Simulation summary

Calculations on Al/Rh(100), single adatom at a close-packed step with GGA-PBEsol (remark: the same calculation in r2SCAN+rVV10 missed its lab check on metal adatoms) yield an energy change on adsorbing a free atom at the step's foot (negative if bound) of -5.977 eV.
With GGA-PBEsol, we obtain for a single Co adatom at an A step (with a square microfacet) of Os(0001) (remark: the same calculation in r2SCAN+rVV10 missed its lab check on metal adatoms) an energy change on adsorbing a free atom at the step's foot (negative if bound) of -6.129 eV.
Calculations on a single Rh adatom at a B step (with a triangular microfacet) of Hf(0001) with RPBE (remark: the same calculation in r2SCAN+rVV10 missed its lab check on metal adatoms) yield an energy change on adsorbing a free atom at the step's foot (negative if bound) of -6.659 eV.
Calculations on a single Sn adatom at a close-packed step of Ni(100) with RPBE (remark: the same calculation in r2SCAN+rVV10 missed its lab check on metal adatoms) yield an energy change on adsorbing a free atom at the step's foot (negative if bound) of -4.320 eV.
With GGA-PBEsol, we obtain for a single Ir adatom at an A step (with a square microfacet) of Al(111) (remark: the same calculation in r2SCAN+rVV10 missed its lab check on metal adatoms; the adatom is metastable, as it's lower once it enters or rearranges the surface) an energy change on adsorbing a free atom at the step's foot (negative if bound) of -9.177 eV.
With r²SCAN+rVV10, we obtain for Sn/Pt(100), single adatom at a close-packed step (remark: this method missed its lab check on metal adatoms; the program warned about an electronic state) an energy change on adsorbing a free atom at the step's foot (negative if bound) of -6.127 eV.
With RPBE, we obtain for a single Mn adatom at a B step (with a triangular microfacet) of Pd(111) (remark: the same calculation in r2SCAN+rVV10 missed its lab check on metal adatoms; the slab's magnetism may be an artefact) an energy change on adsorbing a free atom at the step's foot (negative if bound) of -3.734 eV.
Calculations on a single In adatom at an A step (with a square microfacet) of Cu(111) with r²SCAN+rVV10 (remark: this method missed its lab check on metal adatoms) yield an energy change on adsorbing a free atom at the step's foot (negative if bound) of -3.514 eV.
Calculations on a single Zn adatom at an A step (with a square microfacet) of Ir(111) with GGA-PBEsol (remark: the same calculation in r2SCAN+rVV10 missed its lab check on metal adatoms) yield an energy change on adsorbing a free atom at the step's foot (negative if bound) of -3.072 eV.
With RPBE, we obtain for a single In adatom at an A step (with a square microfacet) of Re(0001) (remark: the same calculation in r2SCAN+rVV10 missed its lab check on metal adatoms) an energy change on adsorbing a free atom at the step's foot (negative if bound) of -3.053 eV.